With r²SCAN+rVV10, we obtain for the reaction O-H* + HfCl4 → O-HfCl3* + HCl at a full inhibitor layer of butyltrihydroxysilane (bound by Si(nBu)(OH)3 + H* → SiC4H11O2* + H2O; 2.8 per nm²), less one molecule per cell, on a-SiO<sub>2</sub> (4.1 OH/nm²) (1.45 nm² cell) (remark: not checked against measurements; one patch of a glass that a learned potential made; the slab has a lower form) a reaction energy with the products still adsorbed, referenced to the separated reactants of -1.46 eV and an E(separated products) − E(separated reactants) of -1.08 eV.